DFT results

Ba6MoWO12 (R-3) by SCAN (remark: doubtful: it includes the strain energy of another functional's geometry) => excess enthalpy over a mechanical mixture of R-3 Ba3MoO6 and R-3 Ba3WO6 0.775 meV per atom